## GeSb2S7 in P-42_1m
r2SCAN+rVV10 results
magnetic moment: 0.00 μ_B/atom